Simulation summary

RhCl(PF3)* on Rh(211) was studied in rev-vdW-DF2 (remark: this method missed its lab check; some starts fell apart, so it may be short-lived), where its formation energy with Rh(s), HCl(g), HF(g), PH3(g) and H2(g) as reference species equals -4.20 eV. CH3CC adsorbed on Ru(0001) already carrying 3.9 N adatoms per square nanometre (1.02 nm² surface supercell) was studied in rev-vdW-DF2 (remark: this method missed its lab check on clean surfaces; the search may have missed a lower arrangement of the layer), where its formation energy relative to CH4(g) and H2(g) equals 2.86 eV and its E_ads − E_ads(clean surface), positive if weaker equals 0.63 eV. a single-atom vacancy on body-centred cubic Mo(321) (unreconstructed) was studied in r2SCAN meta-GGA (remark: not checked against measurements), where its formation energy, with the bulk as the reference state equals 0.56 eV. interstitial fluorine in amorphous InGaZnO4 quenched at 270 K/ps (site of a three-coordinate fluoride anion at charge -1, F bound to two Zn atoms at 1.99 and 2.36 Å and one In at 2.09 Å, Fermi energy at the conduction band edge, with respect to ½F2) was studied in r2SCAN meta-GGA (remark: a learned potential made the glass; not checked against measurements; one site in one model), where its charged-state formation energy (q = -1) equals -3.19 eV.